{"compound": "tetragonal SrTiO3", "space_group": "I4/mcm", "system": "Mn on Ti's site, charge -1, spin 2, about C1 symmetry", "method": "DD-PBE0 on HSE06 geometries", "remark": "some of the distortion may be the host's own", "summed spin population Σρ(Mn) [electrons]": 3.65, "summed spin population Σρ(O) [electrons]": 0.25, "summed spin population Σρ(Sr) [electrons]": 0.00, "summed spin population Σρ(Ti) [electrons]": 0.10}